Relaxed structures from a DFT study of C on Si's site near the interface of SiO2 on 4H-SiC(11-20)

They can include metastable forms and reference structures, such as a clean host or a free molecule. Learned potentials proposed many of the starting structures, and made any amorphous part.

A periodic cell (C81H4O57Si105, charge -2), relaxed in r2SCAN:
247
Lattice="10.6618 0 0 0 10.0772 0 0.455 0.5969 26.1351" pbc="T T T"
C 8.101 2.117 0.524
Si 2.803 0.156 0.626
C 2.818 2.08 0.587
C 6.417 9.521 0.619
Si 8.118 0.213 0.72
Si 4.568 5.189 0.725
C 4.549 7.079 0.657
C 10.047 7.224 0.738
Si 6.341 7.625 0.667
Si 1.013 2.634 0.771
Si 6.327 2.727 0.775
C 0.929 4.531 0.779
C 6.335 4.599 0.817
Si 9.918 5.353 0.795
C 1.084 9.515 0.758
Si 1.173 7.67 0.892
Si 9.018 2.731 2.15
Si 0.125 0.172 2.232
Si 5.446 0.151 2.17
Si 3.693 2.669 2.194
C 3.682 4.553 2.239
C 7.268 7.109 2.219
Si 9.045 7.772 2.241
C 3.673 9.617 2.194
C 9.012 9.66 2.229
C 5.459 2.039 2.257
C 0.116 2.056 2.261
C 9.025 4.623 2.274
Si 1.908 5.162 2.297
Si 7.246 5.225 2.317
Si 3.717 7.712 2.256
C 1.98 7.033 2.37
C 2.791 2.059 3.739
C 8.131 2.09 3.722
C 6.355 9.617 3.723
Si 2.799 0.167 3.757
Si 8.126 0.196 3.77
Si 1.009 2.68 3.805
Si 6.348 2.683 3.793
C 1.015 4.562 3.82
C 6.348 4.573 3.814
Si 4.576 5.199 3.793
Si 9.908 5.213 3.824
C 4.609 7.099 3.772
C 9.913 7.116 3.783
Si 1.034 7.718 3.833
Si 6.377 7.732 3.773
C 1.025 9.609 3.764
Si 0.131 0.167 5.322
Si 5.462 0.167 5.297
C 0.127 2.058 5.326
C 5.462 2.06 5.315
Si 3.683 2.682 5.306
Si 9.015 2.695 5.31
C 3.686 4.572 5.316
C 9.019 4.582 5.343
C 1.919 7.097 5.347
C 7.251 7.104 5.306
Si 3.697 7.721 5.32
Si 9.021 7.733 5.329
C 3.687 9.611 5.29
C 9.011 9.625 5.3
Si 1.91 5.2 5.357
Si 7.242 5.207 5.352
Si 2.795 0.165 6.85
C 2.794 2.058 6.833
C 8.127 2.07 6.842
C 4.582 7.097 6.839
C 1.018 9.612 6.85
C 6.349 9.616 6.829
Si 8.126 0.176 6.856
Si 1.016 2.685 6.881
Si 6.349 2.691 6.871
C 1.021 4.572 6.877
C 6.358 4.577 6.868
Si 4.58 5.2 6.87
Si 9.909 5.209 6.899
C 9.91 7.106 6.853
Si 1.024 7.723 6.883
Si 6.357 7.725 6.855
C 5.461 2.065 8.394
C 10.79 2.06 8.408
Si 3.682 2.683 8.392
Si 9.019 2.7 8.411
C 3.687 4.568 8.385
C 9.03 4.584 8.43
Si 1.913 5.197 8.435
Si 7.25 5.205 8.43
C 1.911 7.096 8.397
C 7.246 7.103 8.374
Si 3.685 7.715 8.387
Si 9.02 7.726 8.404
C 3.681 9.606 8.373
C 9.01 9.62 8.383
Si 10.788 10.246 8.408
Si 5.456 10.251 8.389
C 2.788 2.043 9.904
C 8.131 2.088 9.936
C 6.368 4.584 9.938
Si 4.603 5.186 9.933
C 4.578 7.085 9.89
C 9.914 7.104 9.92
Si 6.343 7.729 9.911
C 1.009 9.608 9.933
C 6.34 9.621 9.91
Si 2.785 10.23 9.93
Si 8.12 10.261 9.935
Si 1.014 2.685 9.977
Si 6.352 2.708 9.957
C 1.036 4.565 9.957
Si 9.928 5.209 10.013
Si 1.024 7.712 9.951
C 3.721 4.538 11.432
C 1.921 7.062 11.45
C 7.235 7.121 11.415
Si 3.684 7.681 11.435
C 5.448 2.047 11.474
C 10.79 2.066 11.527
Si 3.673 2.662 11.451
Si 9.035 2.741 11.489
Si 1.933 5.16 11.535
Si 7.294 5.238 11.549
Si 9.001 7.724 11.454
C 3.672 9.571 11.45
C 9 9.614 11.45
Si 5.431 10.242 11.46
Si 10.778 10.243 11.494
C 9.042 4.639 11.561
C 2.753 1.966 12.922
C 9.146 5.46 12.926
C 4.638 7.008 12.896
Si 6.367 7.733 12.948
C 8.088 2.041 12.967
Si 6.332 2.673 13.039
C 6.346 4.53 13.002
Si 4.594 5.117 13
C 9.782 6.918 12.961
Si 0.994 7.571 13.009
C 0.964 9.52 13.007
C 6.295 9.623 12.988
Si 2.743 10.172 12.995
Si 8.079 10.23 12.982
Si 1.059 2.774 13.076
C 1.273 4.565 13.078
Si 9.022 2.79 14.344
C 9.101 4.666 14.276
Si 3.584 2.572 14.438
Si 7.344 5.308 14.383
Si 3.838 7.637 14.394
C 8.984 9.542 14.449
C 2.066 7.158 14.529
C 7.23 7.167 14.502
Si 8.983 7.685 14.48
C 3.716 9.479 14.483
Si 10.694 10.193 14.497
C 5.375 2.006 14.582
C 10.736 2.012 14.562
C 3.785 4.467 14.615
Si 2.029 5.257 14.564
Si 5.438 10.197 14.586
H 8.491 9.903 15.359
H 2.89 2.061 15.639
Si 10.077 5.32 15.737
O 4.732 7.228 15.749
O 1.018 5.029 15.835
O 6.503 5.003 15.807
O 9.748 6.934 15.775
O 3.045 9.438 15.81
O 8.434 2.433 15.86
O 5.519 2.658 15.897
Si 1.762 8.365 15.925
O 0.551 9.443 15.863
O 6.174 9.437 15.857
O 0.32 2.39 15.995
Si 5.078 4.267 15.956
Si 6.27 7.782 15.957
Si 9.649 2.867 16.855
O 9.572 4.484 17.067
O 1.657 7.587 17.341
O 4.452 4.603 17.418
O 6.915 7.458 17.436
O 9.571 2.171 18.294
Si 1.74 7.775 18.922
Si 7.169 8.101 18.896
Si 4.6 4.277 18.966
O 8.614 8.855 18.963
O 3.317 8.026 19.222
O 5.877 9.051 19.169
O 4.042 2.814 19.303
O 6.154 4.321 19.4
O 0.648 8.902 19.354
O 3.726 10.427 19.623
O 1.416 6.463 19.834
Si 4.417 9.014 19.848
Si 9.308 2.142 19.869
O 3.778 5.315 19.881
Si 9.847 9.217 19.967
O 7.214 7.072 20.147
Si 3.322 1.746 20.235
O 1.73 1.991 20.238
O 7.768 2.431 20.241
O 9.724 0.685 20.382
O 10.186 3.219 20.7
Si 6.887 3.694 20.692
Si 2.494 5.695 20.773
Si 1.001 2.981 21.285
O 1.776 4.393 21.393
O 7.76 4.862 21.371
O 9.733 8.451 21.383
O 4.598 8.648 21.417
Si 7.196 6.354 21.59
O 3.724 1.779 21.803
O 5.805 3.268 21.795
O 3.041 6.595 22.016
O 5.681 6.367 22.179
Si 4.422 7.366 22.383
Si 4.997 2.208 22.678
O 8.136 7.014 22.73
O 1.006 2.31 22.774
Si 9.001 8.372 22.809
O 5.903 0.924 22.99
O 7.995 9.589 23.134
Si 7.194 0.667 23.928
O 8.078 2.032 23.933
O 4.407 7.89 23.91
O 10.04 3.776 24.05
O 10.142 8.293 23.963
O 4.522 2.882 24.055
Si 0.859 3.135 24.157
O 2.225 4.023 24.336
O 7.594 4.565 24.439
Si 8.645 3.307 24.756
Si 3.633 3.664 25.133
Si 3.962 8.348 25.383
Si 10.303 8.981 25.411
O 6.476 10.472 25.383
O 4.318 5.092 25.532
Si 7.766 5.795 25.514
O 7.447 7.419 25.465
O 0.968 9.957 25.528
O 3.869 9.988 25.481
O 9.148 10.116 25.528
O 0.762 2.452 25.628
H 6.018 2.889 25.74
O 9.377 5.651 25.687
O 2.471 7.744 25.703
H 1.911 5.527 26.046

A periodic cell (C81H4O57Si105, charge -2), relaxed in r2SCAN:
247
Lattice="10.6618 0 0 0 10.0772 0 0.455 0.5969 26.1351" pbc="T T T"
C 8.089 2.11 0.52
Si 2.794 0.15 0.627
C 2.808 2.074 0.584
C 6.406 9.515 0.619
Si 8.107 0.207 0.72
Si 4.557 5.183 0.725
C 4.539 7.073 0.661
C 10.038 7.218 0.736
Si 6.331 7.619 0.667
Si 1.002 2.626 0.765
Si 6.315 2.719 0.771
C 0.918 4.524 0.774
C 6.323 4.592 0.813
Si 9.906 5.347 0.784
C 1.076 9.509 0.76
Si 1.164 7.663 0.891
Si 9.005 2.723 2.142
Si 5.436 0.142 2.171
Si 0.114 0.164 2.233
Si 3.681 2.661 2.192
C 3.669 4.545 2.238
C 7.257 7.101 2.219
Si 9.035 7.764 2.239
C 3.662 9.61 2.196
C 9.002 9.651 2.228
C 0.104 2.048 2.255
C 5.446 2.031 2.253
C 9.013 4.614 2.258
Si 1.896 5.153 2.293
Si 7.234 5.216 2.312
Si 3.706 7.705 2.259
C 1.969 7.025 2.37
C 2.778 2.05 3.738
C 8.118 2.078 3.713
C 6.344 9.606 3.725
Si 2.788 0.158 3.759
Si 8.115 0.185 3.768
Si 0.996 2.671 3.801
Si 6.335 2.672 3.789
C 1.001 4.553 3.814
C 6.333 4.563 3.807
Si 4.561 5.189 3.791
Si 9.894 5.203 3.807
C 4.598 7.09 3.776
C 9.902 7.106 3.78
Si 1.023 7.709 3.833
Si 6.367 7.722 3.775
C 1.014 9.6 3.765
Si 0.12 0.157 5.323
Si 5.452 0.155 5.299
C 0.113 2.048 5.322
C 5.447 2.047 5.311
Si 3.668 2.673 5.304
Si 9 2.682 5.299
C 3.67 4.563 5.316
C 9.001 4.568 5.311
Si 7.225 5.194 5.343
C 1.908 7.088 5.349
C 7.239 7.092 5.309
Si 3.686 7.712 5.323
Si 9.012 7.72 5.329
C 3.675 9.602 5.294
C 9.001 9.612 5.3
Si 1.895 5.191 5.352
C 8.11 2.049 6.828
C 2.778 2.051 6.834
C 4.571 7.089 6.846
C 6.34 9.6 6.834
Si 2.785 0.157 6.853
Si 8.117 0.156 6.859
Si 0.999 2.677 6.878
Si 6.334 2.673 6.866
C 1.002 4.564 6.87
C 6.332 4.561 6.858
Si 4.558 5.192 6.871
Si 9.887 5.191 6.863
C 9.901 7.089 6.851
Si 1.013 7.713 6.886
Si 6.349 7.711 6.861
C 1.008 9.604 6.853
C 5.439 2.047 8.389
C 10.774 2.054 8.408
Si 3.663 2.678 8.392
Si 8.991 2.676 8.398
C 3.654 4.565 8.388
C 9.003 4.561 8.358
Si 1.882 5.195 8.431
Si 7.227 5.182 8.412
C 1.905 7.094 8.406
C 7.239 7.084 8.383
Si 3.68 7.714 8.396
Si 9.019 7.701 8.414
C 3.673 9.603 8.383
C 9.008 9.59 8.382
Si 5.452 10.232 8.395
Si 10.778 10.238 8.411
C 8.099 2.007 9.907
C 2.773 2.056 9.913
Si 6.336 2.676 9.943
C 6.296 4.562 9.917
Si 4.541 5.193 9.944
C 4.576 7.09 9.908
C 9.922 7.07 9.924
Si 6.363 7.704 9.936
C 1.005 9.614 9.94
C 6.335 9.593 9.925
Si 2.779 10.241 9.937
Si 8.123 10.203 9.944
Si 0.994 2.692 9.976
C 1.005 4.572 9.96
Si 9.87 5.166 9.964
Si 1.014 7.717 9.956
C 8.933 4.52 11.324
Si 8.983 2.736 11.437
Si 7.278 5.164 11.443
C 7.278 7.073 11.442
Si 3.696 7.713 11.447
C 5.429 2.068 11.485
C 10.757 2.082 11.517
Si 3.652 2.697 11.455
C 3.646 4.576 11.491
Si 1.846 5.224 11.547
C 1.921 7.116 11.48
Si 9.086 7.598 11.529
C 3.671 9.611 11.47
C 9.023 9.551 11.481
Si 5.44 10.253 11.469
Si 10.771 10.257 11.497
C 2.714 2.082 12.938
C 4.662 7.047 12.906
Si 6.408 7.734 12.95
C 8.088 2.042 12.964
Si 6.35 2.701 13.035
C 6.387 4.576 13.003
Si 4.616 5.166 13.011
C 1.003 9.632 13.027
C 6.319 9.629 12.988
Si 8.102 10.232 12.988
Si 2.758 10.267 13.009
Si 0.976 2.806 13.076
C 10.051 6.971 13.147
Si 1.091 7.751 13.06
C 0.998 4.729 13.179
C 10.364 5.519 13.693
Si 9.01 2.833 14.345
C 9.174 4.684 14.359
Si 7.406 5.311 14.429
Si 3.885 7.7 14.407
Si 3.583 2.632 14.454
C 7.306 7.177 14.49
C 3.746 9.548 14.488
C 9.004 9.584 14.477
Si 10.703 10.258 14.52
C 5.372 2.047 14.567
C 10.717 2.062 14.574
C 3.792 4.525 14.608
C 2.118 7.24 14.565
Si 9.076 7.728 14.573
Si 5.474 10.234 14.576
Si 2.04 5.353 14.669
H 8.505 9.967 15.375
H 2.889 2.122 15.651
Si 10.213 5.42 15.743
O 4.796 7.272 15.74
O 6.558 4.987 15.811
O 3.102 9.514 15.827
O 6.226 9.472 15.837
O 8.433 2.519 15.878
O 5.507 2.691 15.89
O 9.732 7.012 15.927
Si 6.336 7.82 15.945
O 0.6 9.528 15.879
O 0.321 2.477 15.973
Si 5.095 4.303 15.953
O 1.169 5.063 16.013
Si 1.812 8.454 15.955
Si 9.664 2.986 16.859
O 9.692 4.58 17.131
O 4.489 4.655 17.413
O 6.949 7.491 17.429
O 1.707 7.666 17.358
O 9.577 2.218 18.271
Si 1.762 7.808 18.944
Si 7.197 8.12 18.897
Si 4.612 4.301 18.961
O 8.634 8.883 18.967
O 5.898 9.061 19.176
O 4.039 2.837 19.268
O 3.337 8.043 19.26
O 6.161 4.332 19.403
O 0.671 8.931 19.376
O 3.757 10.451 19.619
Si 9.324 2.177 19.843
O 1.428 6.484 19.832
O 3.788 5.333 19.876
Si 4.443 9.038 19.864
Si 9.864 9.251 19.97
O 7.239 7.08 20.138
Si 3.332 1.771 20.216
O 1.739 2.009 20.223
O 7.783 2.446 20.232
O 9.747 0.723 20.363
O 10.199 3.251 20.687
Si 6.901 3.703 20.691
Si 2.506 5.713 20.769
Si 1.01 3 21.272
O 1.793 4.408 21.389
O 7.772 4.872 21.369
O 9.737 8.491 21.388
O 4.623 8.678 21.436
Si 7.211 6.364 21.581
O 3.73 1.813 21.784
O 5.825 3.275 21.8
O 3.055 6.615 22.01
O 5.694 6.384 22.167
Si 4.436 7.382 22.383
Si 4.999 2.221 22.673
O 8.152 7.019 22.721
O 1.007 2.322 22.76
Si 9.002 8.385 22.808
O 5.888 0.927 22.991
O 7.981 9.586 23.138
Si 7.179 0.666 23.928
O 8.067 2.027 23.931
O 4.414 7.887 23.916
O 4.515 2.89 24.049
O 10.029 3.77 24.045
O 10.141 8.299 23.962
Si 0.851 3.134 24.148
O 2.215 4.024 24.336
O 7.582 4.56 24.434
Si 8.635 3.302 24.752
Si 3.622 3.663 25.13
Si 3.956 8.343 25.386
Si 10.296 8.979 25.412
O 6.465 10.47 25.384
O 4.306 5.091 25.532
Si 7.754 5.79 25.508
O 7.434 7.414 25.463
O 0.961 9.953 25.531
O 3.861 9.983 25.483
O 9.139 10.111 25.528
O 0.754 2.447 25.618
H 6.005 2.884 25.737
O 9.366 5.65 25.674
O 2.463 7.739 25.701
H 1.901 5.52 26.041

A periodic cell (C81H4O57Si105, charge -1, net moment 1 μB), relaxed in r2SCAN:
247
Lattice="10.6618 0 0 0 10.0772 0 0.455 0.5969 26.1351" pbc="T T T"
C 8.101 2.118 0.525
Si 2.802 0.158 0.624
C 2.817 2.081 0.589
C 6.417 9.523 0.617
Si 8.118 0.215 0.717
Si 4.568 5.19 0.722
C 4.549 7.08 0.657
C 10.047 7.225 0.739
Si 6.341 7.627 0.664
Si 1.013 2.635 0.77
Si 6.327 2.728 0.772
C 0.929 4.532 0.78
C 6.334 4.6 0.817
Si 9.918 5.355 0.792
C 1.083 9.516 0.758
Si 1.172 7.672 0.89
Si 9.018 2.732 2.145
Si 0.124 0.173 2.229
Si 5.446 0.152 2.166
Si 3.693 2.671 2.191
C 3.682 4.554 2.24
C 7.268 7.11 2.22
Si 9.044 7.774 2.237
C 3.672 9.619 2.195
C 9.012 9.661 2.23
C 5.459 2.041 2.258
C 0.116 2.057 2.262
C 9.025 4.624 2.274
Si 1.908 5.164 2.294
Si 7.246 5.226 2.313
Si 3.716 7.714 2.253
C 1.98 7.035 2.371
C 2.792 2.061 3.741
C 8.132 2.091 3.724
C 6.355 9.618 3.724
Si 2.799 0.168 3.753
Si 8.126 0.197 3.765
Si 1.01 2.681 3.801
Si 6.349 2.684 3.789
C 1.015 4.563 3.821
C 6.348 4.574 3.814
Si 4.575 5.2 3.788
Si 9.908 5.215 3.82
C 4.609 7.101 3.773
C 9.913 7.117 3.783
Si 1.034 7.72 3.829
Si 6.377 7.734 3.769
C 1.025 9.61 3.764
Si 0.132 0.169 5.317
Si 5.463 0.168 5.292
C 0.128 2.06 5.328
C 5.463 2.061 5.317
Si 3.683 2.683 5.301
Si 9.016 2.696 5.305
C 3.687 4.574 5.318
C 9.019 4.583 5.346
Si 7.242 5.209 5.345
C 1.92 7.099 5.348
C 7.251 7.106 5.308
Si 3.698 7.723 5.314
Si 9.022 7.735 5.323
C 3.687 9.613 5.291
C 9.011 9.627 5.301
Si 1.911 5.202 5.351
Si 2.797 0.166 6.844
C 2.796 2.06 6.835
C 8.128 2.072 6.844
C 4.583 7.099 6.84
Si 6.357 7.728 6.848
C 6.351 9.617 6.831
Si 8.127 0.177 6.851
Si 1.018 2.686 6.875
Si 6.35 2.689 6.865
C 1.023 4.574 6.879
C 6.356 4.577 6.869
Si 4.578 5.203 6.864
Si 9.912 5.211 6.892
C 9.911 7.108 6.854
Si 1.027 7.726 6.878
C 1.019 9.614 6.851
C 5.462 2.063 8.395
C 10.791 2.063 8.41
Si 3.681 2.682 8.387
Si 9.02 2.698 8.404
C 3.688 4.569 8.388
C 9.029 4.584 8.434
Si 1.912 5.2 8.428
Si 7.253 5.209 8.41
C 1.914 7.098 8.4
C 7.248 7.105 8.377
Si 3.688 7.719 8.382
Si 9.022 7.732 8.395
C 3.683 9.608 8.376
C 9.011 9.624 8.384
Si 5.458 10.247 8.383
Si 10.791 10.248 8.402
C 2.789 2.047 9.906
C 8.135 2.091 9.941
Si 6.35 2.689 9.95
C 6.366 4.573 9.926
Si 4.591 5.19 9.928
C 4.583 7.087 9.893
C 9.918 7.11 9.916
Si 1.03 7.72 9.945
Si 6.349 7.73 9.911
C 1.011 9.614 9.934
C 6.345 9.622 9.915
Si 2.787 10.233 9.926
Si 8.126 10.257 9.933
Si 1.014 2.686 9.971
C 1.032 4.568 9.962
Si 9.93 5.223 9.997
Si 3.671 2.663 11.449
C 3.723 4.542 11.441
C 7.244 7.106 11.426
Si 3.689 7.688 11.433
Si 9.016 7.713 11.448
C 5.449 2.053 11.48
C 10.784 2.076 11.528
Si 9.03 2.738 11.493
Si 1.935 5.168 11.528
Si 7.24 5.215 11.474
C 1.924 7.07 11.452
C 3.674 9.576 11.453
C 9.003 9.606 11.456
Si 5.434 10.242 11.461
Si 10.779 10.246 11.49
C 9.043 4.675 11.592
C 2.75 1.975 12.921
C 9.473 5.383 12.919
C 4.639 7.013 12.899
Si 6.365 7.731 12.95
C 8.086 2.041 12.968
Si 6.334 2.676 13.041
C 6.369 4.556 13.01
Si 4.594 5.129 13.005
C 9.831 6.915 12.96
Si 1.022 7.608 13.009
C 0.968 9.537 13.008
C 6.299 9.62 12.988
Si 2.749 10.18 12.995
Si 8.081 10.225 12.982
Si 1.056 2.768 13.076
C 1.255 4.57 13.074
Si 9.019 2.791 14.34
C 9.094 4.698 14.255
Si 3.58 2.572 14.438
Si 3.842 7.645 14.4
C 8.988 9.53 14.442
Si 7.296 5.295 14.462
C 2.068 7.167 14.531
C 7.235 7.152 14.5
Si 8.993 7.673 14.479
C 3.718 9.485 14.487
Si 10.694 10.197 14.501
C 5.371 2.012 14.579
C 10.727 2.021 14.568
C 3.781 4.47 14.615
Si 2.026 5.267 14.566
Si 5.441 10.2 14.583
H 8.492 9.874 15.358
H 2.885 2.063 15.638
O 4.746 7.228 15.744
O 8.416 2.459 15.849
O 1.004 5.027 15.824
Si 10.07 5.331 15.759
O 9.741 6.939 15.786
O 3.053 9.44 15.815
O 6.187 9.442 15.847
O 5.5 2.649 15.901
O 6.495 4.967 15.856
Si 1.767 8.373 15.939
O 0.557 9.452 15.863
O 0.3 2.398 15.998
Si 5.044 4.249 15.986
Si 6.278 7.793 15.966
Si 9.628 2.868 16.867
O 9.551 4.489 17.065
O 1.653 7.581 17.341
O 4.422 4.596 17.433
O 6.928 7.458 17.43
O 9.54 2.172 18.295
Si 1.74 7.771 18.929
Si 7.171 8.097 18.904
Si 4.586 4.269 18.988
O 8.615 8.849 18.961
O 3.317 8.023 19.209
O 5.872 9.041 19.156
O 4.018 2.81 19.306
O 0.645 8.897 19.347
O 6.147 4.302 19.391
O 3.725 10.423 19.617
O 1.417 6.457 19.834
Si 4.415 9.01 19.846
Si 9.296 2.137 19.88
O 3.779 5.319 19.895
Si 9.847 9.21 19.97
O 7.211 7.063 20.145
Si 3.311 1.734 20.244
O 1.718 1.975 20.244
O 7.758 2.42 20.253
O 9.724 0.68 20.375
O 10.182 3.217 20.695
Si 6.876 3.686 20.696
Si 2.489 5.692 20.785
Si 0.995 2.973 21.289
O 1.773 4.384 21.391
O 7.75 4.856 21.368
O 9.733 8.445 21.383
O 4.596 8.641 21.412
Si 7.191 6.348 21.594
O 3.716 1.765 21.808
O 5.785 3.268 21.792
O 3.033 6.595 22.023
O 5.675 6.364 22.178
Si 4.418 7.364 22.385
Si 4.989 2.2 22.681
O 8.134 7.01 22.728
O 0.998 2.305 22.777
Si 9 8.368 22.811
O 5.904 0.922 22.986
O 7.996 9.586 23.133
Si 7.194 0.666 23.926
O 8.077 2.031 23.933
O 4.409 7.893 23.91
O 10.142 8.289 23.963
O 4.519 2.873 24.059
O 10.039 3.778 24.051
Si 0.856 3.134 24.158
O 2.223 4.021 24.337
O 7.591 4.565 24.438
Si 8.643 3.307 24.753
Si 3.631 3.663 25.132
Si 3.962 8.35 25.381
Si 10.303 8.981 25.409
O 6.475 10.472 25.382
O 4.317 5.091 25.532
Si 7.765 5.796 25.511
O 7.447 7.42 25.464
O 0.969 9.957 25.529
O 3.87 9.99 25.482
O 9.149 10.116 25.528
O 0.759 2.452 25.631
H 6.015 2.887 25.741
O 9.375 5.651 25.688
O 2.472 7.744 25.704
H 1.91 5.528 26.045

A periodic cell (C81H4O57Si105, charge -1, net moment 1 μB), relaxed in r2SCAN:
247
Lattice="10.6618 0 0 0 10.0772 0 0.455 0.5969 26.1351" pbc="T T T"
C 8.092 2.113 0.52
Si 2.795 0.154 0.625
C 2.809 2.077 0.585
C 6.408 9.518 0.615
Si 8.109 0.21 0.716
Si 4.559 5.186 0.722
C 4.542 7.076 0.661
C 10.04 7.221 0.739
Si 6.333 7.622 0.665
Si 1.004 2.63 0.764
Si 6.318 2.723 0.77
C 0.921 4.528 0.774
C 6.325 4.595 0.813
Si 9.909 5.351 0.783
C 1.078 9.512 0.76
Si 1.166 7.667 0.89
Si 9.008 2.727 2.139
Si 5.437 0.147 2.167
Si 0.116 0.168 2.23
Si 3.683 2.666 2.189
C 3.672 4.549 2.238
C 7.259 7.105 2.22
Si 9.036 7.768 2.237
C 3.664 9.614 2.197
C 9.003 9.655 2.228
C 5.449 2.035 2.254
C 0.107 2.052 2.257
C 9.015 4.618 2.26
Si 1.898 5.158 2.291
Si 7.236 5.22 2.31
Si 3.708 7.709 2.256
C 1.971 7.029 2.371
C 2.781 2.055 3.74
C 8.121 2.083 3.716
C 6.346 9.611 3.725
Si 2.79 0.163 3.756
Si 8.117 0.19 3.765
Si 0.999 2.676 3.798
Si 6.338 2.677 3.786
C 1.004 4.558 3.816
C 6.335 4.567 3.809
Si 4.564 5.194 3.788
Si 9.896 5.208 3.805
C 4.6 7.095 3.777
C 9.904 7.11 3.782
Si 1.024 7.714 3.83
Si 6.369 7.727 3.771
C 1.016 9.605 3.766
Si 0.122 0.163 5.319
Si 5.454 0.161 5.295
C 0.116 2.054 5.325
C 5.45 2.053 5.314
Si 3.671 2.678 5.301
Si 9.003 2.688 5.296
C 3.673 4.568 5.318
C 9.004 4.574 5.317
Si 1.897 5.197 5.348
Si 7.228 5.2 5.34
C 7.241 7.098 5.311
Si 3.688 7.718 5.319
Si 9.014 7.726 5.325
C 3.678 9.607 5.295
C 9.003 9.618 5.301
C 1.91 7.094 5.351
Si 2.788 0.163 6.849
C 2.781 2.057 6.837
C 8.114 2.056 6.832
C 4.573 7.095 6.847
C 6.342 9.606 6.835
Si 8.12 0.163 6.853
Si 1.002 2.682 6.874
Si 6.337 2.679 6.862
C 1.005 4.57 6.873
C 6.335 4.568 6.861
Si 4.561 5.199 6.866
Si 9.89 5.197 6.861
C 9.903 7.096 6.854
Si 1.016 7.72 6.881
Si 6.351 7.718 6.856
C 1.01 9.61 6.855
C 5.443 2.054 8.393
C 10.778 2.061 8.412
Si 3.667 2.684 8.387
Si 8.995 2.682 8.394
C 3.659 4.572 8.392
C 9.007 4.568 8.368
Si 1.887 5.202 8.424
Si 7.229 5.191 8.406
C 1.908 7.1 8.407
C 7.241 7.092 8.384
Si 3.683 7.721 8.39
Si 9.02 7.71 8.406
C 3.675 9.61 8.385
C 9.01 9.598 8.385
Si 5.454 10.239 8.39
Si 10.781 10.245 8.406
C 8.103 2.018 9.913
C 2.778 2.062 9.917
Si 6.337 2.683 9.941
C 6.304 4.57 9.923
Si 4.547 5.201 9.939
C 4.58 7.097 9.909
C 9.924 7.081 9.927
Si 1.02 7.727 9.948
Si 6.364 7.713 9.929
C 1.008 9.621 9.942
C 6.338 9.602 9.928
Si 2.784 10.247 9.932
Si 8.124 10.213 9.937
Si 0.999 2.695 9.971
C 1.009 4.577 9.963
Si 9.874 5.175 9.958
C 8.945 4.531 11.345
Si 8.986 2.736 11.435
Si 7.277 5.176 11.438
C 7.281 7.084 11.445
Si 3.704 7.722 11.443
C 5.435 2.075 11.492
C 10.76 2.087 11.524
Si 3.656 2.698 11.454
C 3.654 4.579 11.496
Si 1.863 5.236 11.525
C 1.929 7.123 11.476
Si 9.077 7.633 11.505
C 3.675 9.618 11.473
C 9.023 9.568 11.483
Si 5.444 10.26 11.467
Si 10.776 10.261 11.493
C 2.713 2.084 12.94
C 4.665 7.053 12.909
Si 6.407 7.746 12.948
C 8.098 2.06 12.978
Si 6.35 2.703 13.039
C 6.396 4.581 13.011
Si 4.615 5.175 13.013
Si 1.098 7.744 13.048
C 1.001 9.625 13.029
C 6.323 9.64 12.993
Si 8.106 10.238 12.993
Si 2.76 10.264 13.008
Si 0.978 2.794 13.077
C 0.961 4.742 13.149
C 10.042 6.953 13.11
C 10.22 5.423 13.364
Si 9.031 2.832 14.354
C 9.244 4.737 14.371
Si 7.388 5.329 14.427
Si 3.888 7.704 14.41
Si 3.579 2.627 14.458
C 7.302 7.184 14.494
C 3.743 9.549 14.492
C 9.015 9.563 14.472
Si 10.71 10.245 14.525
C 5.369 2.054 14.57
C 10.723 2.055 14.592
C 3.767 4.527 14.613
C 2.115 7.24 14.566
Si 9.073 7.704 14.555
Si 5.473 10.24 14.58
Si 2.027 5.364 14.658
H 8.512 9.919 15.38
H 2.883 2.12 15.657
O 4.8 7.274 15.741
O 6.561 4.981 15.81
O 3.1 9.513 15.831
O 6.227 9.48 15.84
O 8.421 2.521 15.87
O 5.496 2.7 15.892
O 1.046 5.11 15.937
Si 10.092 5.373 15.927
O 9.73 6.977 15.923
O 0.595 9.514 15.885
O 0.308 2.47 16.002
Si 5.085 4.309 15.968
Si 6.336 7.831 15.96
Si 1.817 8.452 15.968
Si 9.634 2.887 16.902
O 9.612 4.494 17.225
O 4.487 4.667 17.422
O 6.969 7.491 17.427
O 1.7 7.647 17.358
O 9.54 2.11 18.291
Si 7.205 8.114 18.91
Si 4.616 4.3 18.974
Si 1.771 7.806 18.95
O 8.646 8.87 18.974
O 3.345 8.054 19.239
O 5.907 9.053 19.17
O 4.01 2.849 19.265
O 6.172 4.299 19.39
O 0.673 8.924 19.376
O 3.783 10.458 19.608
O 1.443 6.473 19.822
Si 9.314 2.133 19.882
O 3.813 5.349 19.885
Si 4.451 9.039 19.864
Si 9.87 9.225 19.994
O 7.241 7.064 20.138
Si 3.332 1.765 20.22
O 1.735 1.98 20.224
O 7.777 2.422 20.257
O 9.746 0.69 20.416
O 10.206 3.234 20.66
Si 6.898 3.69 20.7
Si 2.516 5.706 20.773
Si 1.014 2.985 21.268
O 1.804 4.391 21.366
O 7.769 4.862 21.368
O 9.745 8.442 21.394
O 4.621 8.67 21.43
Si 7.207 6.354 21.59
O 3.728 1.805 21.786
O 5.808 3.277 21.797
O 3.049 6.613 22.013
O 5.687 6.376 22.163
Si 4.434 7.378 22.386
Si 4.997 2.214 22.678
O 8.141 7.011 22.732
O 1.002 2.322 22.757
Si 9.003 8.371 22.817
O 5.897 0.925 22.983
O 7.991 9.585 23.129
Si 7.187 0.664 23.924
O 8.07 2.028 23.929
O 4.416 7.889 23.915
O 10.031 3.772 24.041
O 10.142 8.29 23.968
O 4.515 2.88 24.054
Si 0.851 3.136 24.148
O 2.217 4.023 24.331
O 7.583 4.561 24.434
Si 8.636 3.304 24.75
Si 3.624 3.664 25.13
Si 3.958 8.347 25.385
Si 10.298 8.98 25.414
O 6.469 10.467 25.379
O 4.308 5.092 25.531
Si 7.757 5.793 25.507
O 7.437 7.416 25.463
O 0.963 9.956 25.531
O 3.864 9.987 25.483
O 9.141 10.113 25.526
O 0.755 2.45 25.619
H 6.007 2.883 25.737
O 9.369 5.651 25.675
O 2.467 7.742 25.702
H 1.904 5.524 26.041
